At the r2SCAN with spin-orbit coupling, ΔSCF scaled to measurement level, double perovskite Cl₆Cs₂NaSc in Fm3̄m (ion: Bi3+) shows a Bi³⁺ A-band absorption energy of 3.91 eV and an Eem(Bi³⁺) of 3.76 eV.